Simulation summary

α-cristobalite SiO2(101) with 4.9 OCH3 per nm², surface O atom (bonded to Si, and to Si of the adsorbate; 0.8 Å below the adsorbate-free surface's top heavy atom) beside reacted SiMe3(NMe2) (split into C3H9Si (on O) and C3H9N (with CH3 from the slab, with no bond to the surface)), coverage 0.61 per nm² by PBEsol ΔSCF on r2SCAN+rVV10 geometries (remark: its lab check passed, but had no case like this; other products may be lower) => O 1s BE (vs. E_vac of the adsorbate-free surface, one-point calibration to experiment) 536.49 eV, O 1s chemical shift referenced to the substrate's own O 1s line -0.37 eV
bare monoclinic HfO2(001), surface O atom (bonded to 2 Hf, and to Si of the adsorbate; 0.2 Å below the adsorbate-free surface's top heavy atom; one of 2 alike) beside intact adsorbed SiCl4, coverage 0.95 per nm² by PBEsol ΔSCF on r2SCAN+rVV10 geometries (remark: its lab check passed, but had no case like this; the surface is metastable, as it has a lower form; at best metastable, as a reacted form is lower) => O 1s BE (vs. E_vac of the adsorbate-free surface, one-point calibration to experiment) 535.89 eV, O 1s chemical shift referenced to the substrate's own O 1s line -0.30 eV
OH-terminated m-ZrO2(-111) (4.5 bridging OH nm⁻²), surface O atom (bonded to 3 Zr, and to Si of the adsorbate; 1.0 Å below the adsorbate-free surface's top heavy atom) beside intact adsorbed trisilylamine, coverage 0.75 per nm² by r2SCAN ΔSCF on r2SCAN+rVV10 geometries (remark: its lab check passed, but had no case like this) => O 1s BE (vs. E_vac of the adsorbate-free surface, one-point calibration to experiment) 534.95 eV, O 1s chemical shift referenced to the substrate's own O 1s line 0.29 eV, O 1s CLS in the initial-state approximation, relative to the substrate peak 0.06 eV, final-state relaxation term in BE(O 1s) − BE(substrate O 1s) 0.23 eV
anatase TiO2(001) hydroxylated to 4.7 terminal OH groups/nm², surface O atom (bonded to H and Ti, and to Mo of the adsorbate; 0.4 Å above the adsorbate-free surface's top heavy atom) beside the adsorbed product of the step O-H* + MoO2Cl2 → O-MoO2Cl* + HCl, coverage 0.78 per nm² by PBEsol ΔSCF on r2SCAN+rVV10 geometries (remark: its lab check passed, but had no case like this; the real surface's full reconstruction is left out; the product may have lower forms) => O 1s BE (vs. E_vac of the adsorbate-free surface, one-point calibration to experiment) 537.48 eV, O 1s chemical shift referenced to the substrate's own O 1s line 1.79 eV